At the rev-vdW-DF2//r2SCAN+rVV10 level, the reaction Ru(tmm)(CO)3 → Ru(CO)3* + tmm* (Ru(tmm)(CO)3 = tricarbonyl(trimethylenemethane)ruthenium) on pristine NiAl(110) (simulation cell cross-section 0.92 nm²) (remark: r2SCAN+rVV10 missed its lab check on barriers; a higher saddle may lie on the way; the adsorbed molecule has a nearly broken bond; the saddle covers only part of the step; the saddle may be that of another motion) shows an activation energy from the adsorbed state of 0.54 eV. At the transition-state theory on optB88-vdW//r2SCAN+rVV10 level, the reaction [C6H9]* + RuO4 → [C6H9]O2RuO2* at a full inhibitor layer of 1-hexyne (bound by BuCCH → C6H9* + ½ H2; 6.3 per nm²), less one molecule per cell, on bare Ru(0001) (1.57 nm² cell, gas at 10 Pa) (remark: not checked against measurements; from a constrained structure, not a true saddle; the adsorbed precursor is ionized, so this holds only at about one per cell; the rate leaves out the wait in a deeper state, so may be far too fast; the top may be a constrained point on the way into the layer; with estimated vibrations) shows an E$_{a}$(from adsorbed state, 250 °C) in the Arrhenius rate law of 0.29 eV and a common logarithm of the forward reaction rate coefficient (per second, from the adsorbed state) at 250 °C of 9.2. At the transition-state theory on HSE06-D3(BJ)//r2SCAN+rVV10 level, the reaction Si3H8 → SiH(SiH3)2* + H* on bare Si$_{0.5}$Ge$_{0.5}$(100) slab whose surface dimers are buckled with p(2×2) periodicity (at a gas pressure of 10 Pa, in a 1.22 nm² simulation cell) (remark: r2SCAN+rVV10 missed its lab check on sticking probabilities; a lower path may exist; one random arrangement of the alloy) shows an E$_{a}$(from adsorbed state, 250 °C) in the Arrhenius rate law of 0.26 eV, a common logarithm of the forward reaction rate coefficient (per second, from the adsorbed state) at 250 °C of 9.1, a log10 of the backward rate constant (s⁻¹) at 250 °C of -6.6 and a log10 of the reactive sticking probability at 250 °C of 0.0. According to transition-state theory on ωB97M-V//r2SCAN+rVV10, the reaction O-H* + HfCp(OMe)3 → O-Hf(OMe)3* + CpH (HfCp(OMe)3 = (cyclopentadienyl)trimethoxohafnium) at a full inhibitor layer of aniline (bound by aniline + OH* → C6H6N* + H2O; 4.2 per nm²), less one molecule per cell, on amorphous HfO$_{2}$ surface bearing 6.7 OH groups per nm² (at a gas pressure of 10 Pa, in a 1.19 nm² simulation cell) (remark: not checked against measurements; a higher saddle may lie on the way; one patch of a glass that a learned potential made; the top may be a constrained point on the way into the layer; with estimated vibrations) has a common logarithm of the forward reaction rate coefficient (per second, from the adsorbed state) at 250 °C of -0.2. At the rev-vdW-DF2//r2SCAN+rVV10 level, the reaction [C2H5O]* + Ru(tmm)(CO)3 → [C2H5O]Ru(tmm)(CO)2* + CO (Ru(tmm)(CO)3 = tricarbonyl(trimethylenemethane)ruthenium) at a full inhibitor layer of ethanol (bound by EtOH + OH* → C2H5O* + H2O; 3.4 per nm²) on amorphous MoO3 with 4.1 OH per nm² (a model of molybdenum's native oxide) (1.46 nm² cell) (remark: not checked against measurements; one patch of a glass that a learned potential made) shows an overall reaction energy, separated reactants to separated products of 1.38 eV. According to optB88-vdW//r2SCAN+rVV10, the reaction Hf(NEtMe)4 → C12H31HfN4* + H* (by C-H scission; Hf(NEtMe)4 = tetrakis(ethylmethylamido)hafnium) on bare W-terminated (0001) WC (simulation cell cross-section 0.88 nm²) (remark: r2SCAN+rVV10 missed its lab check on barriers; a lower, reacted state exists; crowded by its periodic images) has an activation energy from the adsorbed state of 0.50 eV. According to transition-state theory on r2SCAN+rVV10, the reaction [C4H9S]* + Si(OH)(OtBu)3 → OH* + [C4H9S]Si(OtBu)3 (Si(OH)(OtBu)3 = tris(tert-butoxy)(hydroxy)silane) at a full inhibitor layer of butanethiol (bound by BuSH → C4H9S* + ½ H2; 5.9 per nm²), less one molecule per cell, on clean Mo(110) (at a gas pressure of 10 Pa, in a 1.54 nm² simulation cell) (remark: not checked against measurements; a surface atom is drawn up, over an unknown barrier; from a constrained structure, not a true saddle; the final products' energy is unknown; with estimated vibrations) has a log10 of the net turnover frequency in s⁻¹ at 150 °C, neglecting competing reactions of -87.5, a log10 of the net turnover frequency in s⁻¹ at 250 °C, neglecting competing reactions of -71.5 and a log10 of the net turnover frequency in s⁻¹ at 350 °C, neglecting competing reactions of -60.5. According to transition-state theory on HSE06-D3(BJ)//r2SCAN+rVV10, the reaction Ru(C6H6)(chd·H)* + H2 → Ru(chd·H)(H2)* + C6H6 (with the co-reactant's H-H bond parted) on amorphous WO3 with 4.1 OH per nm² (a model of tungsten's native oxide), carrying the product of O-H* + Ru(C6H6)(chd) → O-Ru(C6H6)(chd·H)* (1.46 nm² cell, gas at 10 Pa) (remark: not checked against measurements; a higher saddle may lie on the way; a lower path may exist; an unconfirmed saddle; one patch of a glass that a learned potential made; with estimated vibrations) has a log10 of the net turnover frequency in s⁻¹ at 150 °C, neglecting competing reactions of -1.9, a log10 of the net turnover frequency in s⁻¹ at 250 °C, neglecting competing reactions of -0.7, a log10 of the net turnover frequency in s⁻¹ at 350 °C, neglecting competing reactions of 0.1 and a log10 of the net turnover frequency in s⁻¹ at 450 °C, neglecting competing reactions of 0.8. According to rev-vdW-DF2//r2SCAN+rVV10, the reaction [C6H6N]* + WOCl4 → Cl* + [C6H6N]WOCl3 at a full inhibitor layer of aniline (bound by aniline → C6H6N* + ½ H2; 4.5 per nm²) on pristine TiN(100) (simulation cell cross-section 1.78 nm²) (remark: not checked against measurements; in the adsorbed product the ligand only bridges to the surface; other bonds change too) has an E(adsorbed products) − E(separated reactants) of 0.03 eV. According to transition-state theory on r2SCAN+rVV10, the reaction O-H* + Ru(EtCp)(dmpd) → O-Ru(EtCp)* + Hdmpd (Ru(EtCp)(dmpd) = (2,4-dimethylpentadienyl)(ethylcyclopentadienyl)ruthenium) at a full inhibitor layer of (dimethylamino)trimethylsilane (bound by SiMe3(NMe2) + H* → SiC3H9* + C2H7N; 2.8 per nm²), less one molecule per cell, on amorphous SiO$_{2}$ surface bearing 4.1 OH groups per nm² (at a gas pressure of 10 Pa, in a 1.45 nm² simulation cell) (remark: not checked against measurements; from a constrained structure, not a true saddle; one patch of a glass that a learned potential made; the slab has a lower form; the top may be a constrained point on the way into the layer; with estimated vibrations) has a log10 of the prefactor of the reaction from the adsorbed state in s⁻¹ at 250 °C of 12.9, a common logarithm of the forward reaction rate coefficient (per second, from the adsorbed state) at 250 °C of -3.6, a log10 of the backward rate constant (s⁻¹) at 250 °C of 3.0 and a log10 of the reactive sticking probability at 250 °C of -16.1. According to r2SCAN+rVV10, the reaction N-H* + HfCp(NMe2)3 → N-Hf(C5H5)(NMe2)2* + HNMe2 (HfCp(NMe2)3 = (cyclopentadienyl)tris(dimethylamido)hafnium) at a full inhibitor layer of octylphosphonic acid (bound by OctPO3H2 + NH2* → PC8H18O3* + NH3; 4.3 per nm²), less one molecule per cell, on a-Si$_{3}$N$_{4}$ surface bearing 4.3 NH$_{2}$ groups and 4.3 NH groups per nm² (simulation cell cross-section 1.16 nm²) (remark: not checked against measurements; from a constrained structure, not a true saddle; its edge-sharing tetrahedra may be unusually reactive; one patch of a glass that a learned potential made; the reference layer relaxed to a lower form; the slab has a lower form) has a TS energy relative to separated reactants of 5.68 eV, an activation energy from the adsorbed state of 6.42 eV and a transition-state destabilization by the inhibitor (positive if raised), inhibited minus uninhibited surface at their respective best sites of 6.17 eV. According to optB88-vdW//r2SCAN+rVV10, the reaction Si-H* + Hf(NEtMe)4 → Si-NEtMe* + HfH(NEtMe)3 (Hf(NEtMe)4 = tetrakis(ethylmethylamido)hafnium) on H/4H-SiC(0001) (one H on every first-layer Si) (simulation cell cross-section 1.56 nm²) (remark: r2SCAN+rVV10 missed its lab check on barriers; a lower path may exist; on the hexagonally stacked one of this polytype's two terraces) has an activation energy from the adsorbed state of 2.66 eV and a TS energy relative to separated reactants of 1.76 eV.